DFT results

Task: estimate the mBEEF result for La4MoSeS2Te8 (space group Cm) (remark: doubtful: it includes the strain energy of another functional's geometry).
Answer: enthalpy of mixing ΔH_mix from the Amm2 end members La2SeSTe4 and La2MoSTe4 7.731 meV atom⁻¹